Simulation summary

formula	symmetry	theory	remark	result
monolayer PtSe2 stacked on monolayer WSi2N4	-	r²SCAN+rVV10	-	areal binding energy 16.9 meV/Å²; vertical distance between the layers 3.42 angstrom; dipole-induced potential step at the interface 0.171 eV
Cmcm NiB(010) on P21/c HfO2(11-1), fit 2	-	r²SCAN+rVV10	this method failed a lab check: work of separation	work of separation 0.966 J/m^2
Pm-3m TaIr3(111) on R-3c LaAlO3(0001), fit 3	-	r²SCAN+rVV10 with HSE06 band edges	this method failed a lab check: a barrier's change between two metals on one substrate	electron injection barrier 1.48 eV; hole injection barrier 3.76 eV
BAs(110)/W interface	-	r²SCAN with HSE06 band edges	this method failed a lab check: a barrier's change between two contacts on one III–V crystal; this method failed a lab check: a barrier's change between two nitrides or other such compounds on Si or Ge	electron injection barrier 1.33 eV; hole injection barrier 0.434 eV
Ti2C	#227	DFT (r2SCAN)	-	formation energy -0.7 eV/atom
1L MoSe2 in contact with Sb(0001)	-	r²SCAN+rVV10 with HSE06 band edges	this method failed a lab check: a barrier's change between two contacts, against spectra	electron injection barrier 0.384 eV; hole injection barrier 1.42 eV
Fm-3m Pd(111) on P63/mmc Ti3Al(10-10), fit 3	-	r²SCAN+rVV10	-	work of separation 5.53 J/m^2; shortest interatomic distance across the interface 2.49 angstrom; contact potential difference Φ(film) − Φ(substrate) 1.78 eV
NiSb(10-11)/SrS(100)	-	r²SCAN+rVV10 with HSE06 band edges	this method failed a lab check: a barrier's change between two metals on one substrate	electron injection barrier 1.39 eV; hole injection barrier 2.02 eV
ε-GaSe(0001)/CaF2(111)	-	r²SCAN+rVV10 with HSE06 band edges	-	valence band offset of the film with respect to the substrate 3.92 eV; conduction band offset of the film with respect to the substrate -3.79 eV
Fe(110) grown on CaZrO3(001), fit 2	-	r²SCAN+rVV10	this method failed a lab check: work of separation	work of separation 1.69 J/m^2
Ir(001) on MgF2(110) (rutile structure)	-	r²SCAN+rVV10 with HSE06 band edges	-	electron injection barrier 3.56 eV
NbAs2(001) grown on hexagonal GaN(10-10)	-	r²SCAN+rVV10	this method failed a lab check: work of separation	work of separation 2.16 J/m^2